formula  symmetry  theory  B_0 [GPa]
Rh2SnBi  P-6m2  r2SCAN  138
orthorhombic Rh2ZnB  Cmcm  r2SCAN  224
trigonal SrNi2F6  P-31m  r2SCAN+U  79
Hf3RhIr2Al3  P-62m  r2SCAN  178